Calculated properties

PBE0-D3(BJ)//ωB97X-D3(BJ) gives the gas-phase dissociative electron attachment e⁻ + IrCp(CO)(SMe2) → IrCp(CO)⁻ + Me2S (remark: not checked against measurements) a reaction threshold energy from thermochemistry at 0 K of 0.64 eV. PBE0-D3(BJ)//ωB97X-D3(BJ) predicts that the gas-phase dissociative ionization e⁻ + c-C5HF7 → C5HF6 (SMILES F[C]1C(F)=CC(F)(F)C1(F)F) + F⁺ + 2 e⁻ (parent molecule: 1,3,3,4,4,5,5-heptafluorocyclopentene) has a reaction threshold energy from thermochemistry at 0 K of 21.69 eV. PBE0-D3(BJ)//ωB97X-D3(BJ) predicts that the reaction InF₂I(g) + e⁻ → InFI⁺(g) + F⁻(g) + e⁻ (remark: not checked against measurements) has a reaction threshold energy from thermochemistry at 0 K of 9.08 eV. B2GP-PLYP-D3(BJ)//ωB97X-D3(BJ) predicts that the gas-phase electron-impact dissociative ionization e + RuH(PF₃)₄ → RuH(PF₃)₃⁺ + PF₃ + 2e (remark: not checked against measurements) has a reaction threshold energy from thermochemistry at 0 K of 9.29 eV. ωB97M-V//ωB97X-D3(BJ) predicts that the gas-phase ion-pair formation e⁻ + SnF4(py) → SnF3(py)⁺ + F⁻ + e⁻ (py: pyridine) (remark: not checked against measurements) has a reaction threshold energy from thermochemistry at 0 K of 8.48 eV. CCSD(T)//ωB97X-D3(BJ) gives the gas-phase dissociative electron attachment e⁻ + SiMe4 → SiMe3⁻ + CH3 (remark: not checked against measurements) a reaction threshold energy from thermochemistry at 0 K of 3.02 eV. ωB97M-V//ωB97X-D3(BJ) predicts that the gas-phase dissociative electron attachment e⁻ + Zr(allyl)Cl3 → ZrCl3⁻ + allyl (remark: not checked against measurements; a ground state's spin is unsure) has a reaction threshold energy from thermochemistry at 0 K of 1.31 eV. ωB97M-V//ωB97X-D3(BJ) predicts that e + TeOF₂ → O + TeF₂+ + 2e (dissociative ionization, gas phase) (remark: not checked against measurements) has a reaction threshold energy from thermochemistry at 0 K of 13.45 eV. B2GP-PLYP-D3(BJ)//ωB97X-D3(BJ) predicts that the gas-phase dissociative ionization e⁻ + c-C4H6F2 → C4H5F2⁺ (SMILES FC1(F)[CH]CC1) (rearranged) + H + 2 e⁻ (parent molecule: 1,1-difluorocyclobutane) (remark: this method's mean absolute error is over its lab check's limit) has a reaction threshold energy from thermochemistry at 0 K of 11.28 eV. PBE0-D3(BJ)//ωB97X-D3(BJ) gives the reaction SiHClBr₂(g) + e⁻ → SiClBr₂⁺(g) + H⁻(g) + e⁻ (remark: not checked against measurements) a reaction threshold energy from thermochemistry at 0 K of 10.75 eV. B2GP-PLYP-D3(BJ)//ωB97X-D3(BJ) predicts that MoCl₂Br⁻ formation by electron attachment to gas-phase MoCl₂Br₂ with loss of a neutral bromine atom (remark: not checked against measurements) has a reaction threshold energy from thermochemistry at 0 K of 0.53 eV. B2GP-PLYP-D3(BJ)//ωB97X-D3(BJ) predicts that the gas-phase dissociative ionization e⁻ + tBu → CMe2⁺ + CH3 + 2 e⁻ (parent molecule: tert-butyl radical) (remark: not checked against measurements) has a reaction threshold energy from thermochemistry at 0 K of 11.46 eV.